Computed values

[r2SCAN+rVV10] Tb3Se2 [R-3m], (01-15) surface: E_surf = 0.81 J/m²
[DFT (r2SCAN)] BaAl2Ge2 [P-3m1, trigonal], (10-12)-oriented surface: E_surf = 0.69 J/m²
[DFT (r2SCAN)] SrCu2GeS4 [P3221], (11-20) surface (remark: may be polar): E_surf = 0.63 J/m²
[DFT (r2SCAN)] HfVGe [I4/mmm, tetragonal], (001)-oriented surface: E_surf = 2.05 J/m²